Computed values

| crystal | space group | case | theory | remark | result |
|---|---|---|---|---|---|
| Pb15RhS32 | #1 | - | HSE06 hybrid DFT | the magnetic order is undecided | largest atomic moment 0.43 μB |
| Mn7Pt24Bi | #221 | - | r2SCAN meta-GGA | - | formation energy -0.45 eV per atom |
| CaGeOSe2 | #19 | - | r2SCAN+rVV10 | - | shear modulus 22 GPa; Young's modulus 53 GPa |
| SrCaZr10Bi2N5 | #115 | - | r2SCAN meta-GGA | - | formation energy -1.28 eV per atom |
| (1 0 -1)-oriented Y2AlGe surface | #11 | - | r2SCAN meta-GGA | - | surface energy 0.92 J/m² |
| KNa2VO4 | #121 | N_O | r2SCAN, against HSE06's band edges | - | defect's donor level, below the conduction-band bottom 4.26 eV; defect's deepest level, from the nearer band edge 2.68 eV; defect's acceptor level, above the valence-band top 2.87 eV; defect's classical barrier to capture 0.81 eV |
| RbY2Th6Al14Te2 | #166 | - | r2SCAN meta-GGA | - | calculated band gap 0.00 eV |
| AgCdBeAlS4 | #82 | - | HSE06 hybrid DFT | - | calculated band gap 3.16 eV |
| (0 0 1)-oriented Y2GeSi surface | #11 | - | RPBE | - | adsorption energy of N by RPBE -0.71 eV |
| LaGeSe4 | P21/m | - | r2SCAN+D4 | - | magnetic moment 0.00 μB per atom |
| NaBa2Cr4P4 | #107 | - | r2SCAN+rVV10 | - | largest atomic moment 2.93 μB; magnetisation 0.00 T; size of the spin polarisation at Fermi level 0.00 %; lead of parallel spins over the best other order -186 meV per magnetic atom |
| ZnSiP2 | Pna21 | (320) surface | r2SCAN meta-GGA | may be polar | surface energy 0.93 J/m² |